Calculated properties

## Si (Ia-3), Bi substituting for Si, 1 in 64
r2SCAN results
a: 6.673 Å
average distance from the dopant site to its 4 nearest neighbors: 2.682 Å
change in cell volume per atom: 1.146 %

## tetragonal Be2Zn3SSe4 (I-4m2, No. 119)
HSE06 results
a: 3.813 Å
unit cell dimension c: 27.46 Å

## orthorhombic CrIr2Rh (Ama2, No. 40)
r2SCAN results
a: 4.308 Å
cell length b: 9.384 Å
unit cell dimension c: 5.408 Å
mass density: 16.39 g/cm3
nearest-neighbor distance averaged over all atoms: 2.654 Å
minimum interatomic distance: 2.652 Å

## 4H-zinc monosulfide (P63mc, No. 186), Sb atom occupying a S lattice site (Sb_S) (site 2 of 2), sublattice concentration 1/16
r2SCAN results
a: 3.826 Å
unit cell dimension c: 12.66 Å
average distance from the dopant site to its 4 nearest neighbors: 2.539 Å
change in cell volume per atom: 2.516 %

## CrTi2MoN4 (P3m1), Fe substituting for Cr, 1 in 4
PBEsol results
a: 2.817 Å
unit cell dimension c: 10.72 Å
average distance from the dopant site to its 6 nearest neighbors: 2.092 Å
change in cell volume per atom: 0.678 %

## tetragonal Sc5IrZn4 (P4/mmm, No. 123)
r2SCAN results
a: 3.299 Å
unit cell dimension c: 16.60 Å

## monoclinic BaMgSiS4 (P21/m, No. 11)
HSE06 results
a: 6.091 Å
cell length b: 6.828 Å
unit cell dimension c: 8.351 Å

## TiCu2 (P63/mmc), Fe substituting for Cu (site 1 of 2), 1 in 24
r2SCAN results
a: 4.859 Å
unit cell dimension c: 7.902 Å
average distance from the dopant site to its 6 nearest neighbors: 2.428 Å
change in cell volume per atom: 0.249 %

## Mg3Y3IrAgCu (P3)
r2SCAN results
a: 7.526 Å
unit cell dimension c: 4.009 Å

## tetragonal SrNi2Si2N (I4/mmm, No. 139), Ba atom occupying a Sr lattice site (Ba_Sr), sublattice concentration 1/5
r2SCAN results
a: 3.860 Å
unit cell dimension c: 11.79 Å
average distance from the dopant site to its 4 nearest neighbors: 2.822 Å
change in cell volume per atom: 1.445 %

## rhombohedral Y8CP3S4 (R-3m, No. 166), Cl atom occupying a S lattice site (Cl_S) (site 1 of 2), sublattice concentration 1/8
r2SCAN results
a: 7.849 Å
unit cell dimension c: 19.33 Å
average distance from the dopant site to its 6 nearest neighbors: 3.082 Å
change in cell volume per atom: 0.543 %

## hexagonal La6RhSn2 (P-62m, No. 189)
r2SCAN results
a: 8.525 Å
unit cell dimension c: 4.504 Å
mass density: 6.874 g/cm3
nearest-neighbor distance averaged over all atoms: 3.211 Å
minimum interatomic distance: 2.990 Å

## In2Ga2SSe3 (P1), As substituting for S (site 2 of 2), 1 in 4
r2SCAN+D3(BJ) results
a: 3.851 Å
cell length b: 6.733 Å
unit cell dimension c: 16.57 Å
average distance from the dopant site to its 3 nearest neighbors: 2.470 Å
change in cell volume per atom: -0.339 %

## ThSi2-type yttrium disilicide (I4$_{1}$/amd), Mn incorporated on the Y sublattice, substituted fraction x = 1/10
r2SCAN results
a: 3.938 Å
unit cell dimension c: 14.73 Å
average distance from the dopant site to its 12 nearest neighbors: 3.046 Å
change in cell volume per atom: -0.697 %

## monoclinic silicon(IV) oxide (SiO2) (C2/c, No. 15), vanadium atom occupying a Si lattice site (site 2 of 2), sublattice concentration 1/18
HSE06 results
a: 14.00 Å
cell length b: 5.074 Å
unit cell dimension c: 8.891 Å
average distance from the dopant site to its 4 nearest neighbors: 1.762 Å
change in cell volume per atom: 2.014 %

## Sc4Co2Au, (0001) film, about 14 Å thick (on the ordered crystal's own axes)
PBEsol results
a: 4.457 Å
nearest-neighbor distance averaged over all atoms: 2.664 Å
height difference Δz between the highest and lowest atoms: 12.70 Å